First-principles data

With r2SCAN on HSE06 geometries, we obtain for Al on Hf's site next to interstitial H in HfO2 in Pca21 (charge -1, spin 1/2, about C1 symmetry, nucleus: O with 1 H at 0.98 Å, 1 Al at 1.95 Å and 2 Hf at 2.37 to 2.40 Å, 2.37 Å from the atom with the most spin) (remark: this charge is never the stable one; the electron may be partly the host's own) an eQV_zz/h at the ¹⁷O nucleus of -4.95 MHz and a Voronoi atomic spin population ρ of 0.053 electrons.
With r2SCAN on HSE06 geometries, we obtain for the Pb_Zr defect in monoclinic zirconium(IV) oxide (charge -1, spin 1/2, about C1 symmetry, nucleus: O with 2 Zr at 2.03 to 2.06 Å and 1 Pb at 2.30 Å, 2.3 Å from the atom with the most spin) (remark: this charge is never the stable one; the sign means little, as η is near 1) an eQV_zz/h at the ¹⁷O nucleus of 0.86 MHz.
With r2SCAN on HSE06 geometries, we obtain for the S_O defect in alpha-quartz germanium(IV) oxide in P3121 (charge +1, spin 1/2, about C1 symmetry, nucleus: O with 2 Ge at 1.74 to 1.75 Å, 2.98 Å from the atom with the most spin) (remark: a lower, rearranged state exists) an eQV_zz/h at the ¹⁷O nucleus of -7.08 MHz and a Voronoi atomic spin population ρ of 0.038 electrons.
With HSE06, we obtain for Zn on Y's site in cubic Y2O3 in Ia-3 (charge +1, spin 1, on the Y site with 6 O at a mean 2.28 Å, about C2 symmetry, nucleus: O with 4 Y at 2.24 to 2.38 Å, 2.8 Å from the atom with the most spin, mean of 2 alike) (remark: a lower, rearranged state exists; the sign means little, as η is near 1) an eQV_zz/h at the ¹⁷O nucleus of -1.13 MHz and an EFG asymmetry parameter η of 0.99.
Calculations on interstitial Ni in alpha-Al2O3 in R-3c (charge -1, spin 1/2, about C1 symmetry, nucleus: O with 4 Al at 1.81 to 2.01 Å and 1 Ni at 2.22 Å, 2.22 Å from the atom with the most spin) with r2SCAN on HSE06 geometries (remark: this charge is never the stable one) yield an eQV_zz/h at the ¹⁷O nucleus of 1.24 MHz and a Voronoi atomic spin population ρ of 0.087 electrons.
Calculations on the Ni_Ti defect in rutile titanium(IV) oxide in P42/mnm (charge +1, spin 1/2, about C1 symmetry, nucleus: O with 3 Ti at 1.89 to 2.05 Å, 2.78 Å from the atom with the most spin, mean of 2 alike) with r2SCAN on HSE06 geometries (remark: this charge is never the stable one; the ground state is unsure) yield an eQV_zz/h at the ¹⁷O nucleus of 1.31 MHz and a Voronoi atomic spin population ρ of 0.029 electrons.
With HSE06, we obtain for Al on Zr's site next to W on Hf's site in HfZrO4 in Pc (polar orthorhombic phase, Hf and Zr in alternate (001) planes, charge -1, spin 1, about C1 symmetry, nucleus: O with 1 W at 2.10 Å, 2 Zr at 2.15 to 2.27 Å and 1 Hf at 2.25 Å, 2.1 Å from the atom with the most spin) (remark: the sign means little, as η is near 1) an eQV_zz/h at the ¹⁷O nucleus of 1.48 MHz and an EFG asymmetry parameter η of 0.93.
With r2SCAN on HSE06 geometries, we obtain for Al_Si-La_Hf in hafnon (hafnium(IV) silicate) (charge -1, spin 1/2, about C1 symmetry, nucleus: O with 1 Al at 1.69 Å, 1 Hf at 2.02 Å and 1 La at 2.35 Å, 2.47 Å from the atom with the most spin) an eQV_zz/h at the ¹⁷O nucleus of 2.75 MHz and a Voronoi atomic spin population ρ of 0.133 electrons.